Computed values

r2SCAN meta-GGA predicts that W2ReB2 (P4/mnc) has a crystallographic density D_x of 16.93 g/cc, an E_coh per atom of 7.43 eV per atom and an electronic DOS g(E_F) of 0.62 per eV per atom.